Simulation summary

substitutional Sc replacing one Si atom at a depth of 0.3 Å beneath the Si-terminated C49-TiSi2(021) surface, axes a < c < b; BEEF-vdW on rescaled rev-vdW-DF2 geometries (remark: the same calculation in rev-vdW-DF2 missed its lab check on pure metals; the real surface would probably be partly covered by its own adatoms); substitutional energy of Sc at the Si site (μ_Sc and μ_Si from the pure solids) -0.32 eV; segregation energy E_seg with respect to the same type of site at a depth of 5.1 Å (negative if this site is favoured) -1.69 eV